Calculated properties

crystal  functional  stiffness under even strain [GPa]  static permittivity  density [g/cm³]
chabazite-type SiO2 with 3 bridging CF2 groups  Ours   (rVV10)  35.2  3.24  1.76